Within PBE+D3(BJ), W3MoS2Te6 (Pm) is found to have a d_min(S–first shell) of 2.390 Å and a distance from S to its farthest first-shell neighbor of 2.415 Å.
Within DFT-PBE, FeZnSSe (Cm) is found to have a d_min(S–first shell) of 2.302 Å and a distance from S to its farthest first-shell neighbor of 2.365 Å.
SeS (P2) (at 4.5 GPa) was studied in PBE+D3(BJ) (remark: doubtful), where its d_min(S–first shell) equals 2.106 Å.
Within DFT-PBEsol, In2S2Se (Cc) is found to have a d_min(S–first shell) of 2.540 Å and a distance from S to its farthest first-shell neighbor of 2.797 Å.
Within rev-vdW-DF2, ordered GeS0.25Se0.75 (Pm) is found to have a d_min(S–first shell) of 2.433 Å and a distance from S to its farthest first-shell neighbor of 2.506 Å.
BiSbSTe2 (Cm) was studied in PBE+D3(BJ), where its d_min(S–first shell) equals 2.701 Å and its distance from S to its farthest first-shell neighbor equals 3.050 Å.
TaMo2ReS8 (P2/m) was studied in r2SCAN+D3(BJ), where its d_min(S–first shell) equals 2.401 Å and its distance from S to its farthest first-shell neighbor equals 2.443 Å.
Within DFT-r2SCAN, KAu3S2 (C2/m) is found to have a d_min(S–first shell) of 2.306 Å and a distance from S to its farthest first-shell neighbor of 2.339 Å.